DFT results

Q: What does GGA-PBEsol give for substitutional Al on the Ge site (Al_Ge) in monoclinic Ti2GeO6 (#15) (1/4 substitution)?
A: The net spin moment of the cell is 1 μB and the largest spin moment on one atom is 0.160 μB.

Q: What does r²SCAN give for neutral antisite Sb on the Al sublattice (Sb_Al) in hexagonal Ti10Al3Sb3 (#189) (32 atoms per supercell)?
A: The density of states within about 0.4 eV of the Fermi level is 0.792 states/eV per atom.

Q: What does HSE give for CdZn5S6 (Cm)?
A: The lattice constant a is 20.28 Å, the lattice constant b is 3.877 Å and the lattice constant c is 6.358 Å.

Task: estimate the GGA-PBEsol result for orthorhombic Cd4ZrTiO8 (#17).
Answer: volume 13.6 Å³/atom

Q: What does DFT-LDA give for tetragonal NbIr2(101) (#141) (7.7 Å thick film)?
A: The density of states within about 0.2 eV of the Fermi level is 0.803 states/eV per atom.

Task: estimate the GGA-PBEsol result for neutral antisite Ti on the Ni sublattice (Ti_Ni) in tetragonal TiCo2Ni (#123) (32 atoms per supercell).
Answer: density of states within about 0.4 eV of the Fermi level 0.995 states/eV per atom, spin polarisation near the Fermi level -30.78 %, net spin moment of the cell 8.302 μB and largest spin moment on one atom 0.619 μB

Q: What does HSE give for monoclinic MgCdZn2Se4(010) (#8) (10.3 Å thick film)?
A: The surface energy is 0.37 J/m2.

Q: What does r²SCAN give for Ir2Co3Ag (P3m1)?
A: The formation energy is 0.14 eV/atom.

Q: What does SOGGA give for Mn substituting for Mg in CaMgGa2 (Fm-3m) (1 in 8)?
A: The substitution energy is 1.11 eV.

Q: What does GGA-PBEsol give for cubic Hf4AuS8(001) (#216) (15.6 Å thick film)?
A: The surface energy is 0.44 J/m2.

Task: estimate the HSE result for SrCl4 (P-1).
Answer: calculated band gap 4.48 eV

Q: What does MACE-MPA-0 (machine-learned potential) give for substitutional Sn on the Ti site (Sn_Ti) in tetragonal Ti2In5 (#127) (1/8 substitution)?
A: The substitution energy is 1.37 eV.